Simulation summary

Task: estimate the PBEsol result for EuCuSF [P4/nmm] (-1% uniaxial strain along [001]).
Answer: total magnetic moment per atom 1.75 μB per atom

Task: estimate the r²SCAN result for Al2Cu6CoAg3 [Cm, monoclinic] (lattice fixed to that of Ru3CoCu6Al2).
Answer: total magnetic moment per atom 0.15 μB per atom